Computed values

monoclinic CrPbSi (#5) by SevenNet-l3i5 (machine-learned potential) => lowest optical phonon at the zone centre (negative if imaginary) 34.47 cm⁻¹